formula & functional & remark & resistance–area product (RA) [fΩ m²] & electron reflection coefficient R (mean) [%] & Landauer–Büttiker conductance per unit area [×10¹⁵ S/m²] \\
\hline
(1 1 10)[1-10] symmetric tilt grain boundary in C11b WSi2 & PBEsol + Landauer transport & the same calculation in r2SCAN missed its lab check on pure metals' clean boundaries; sensitive to the cell, as the crystal has few channels & 7.75 & 55.8 & 0.07200 \\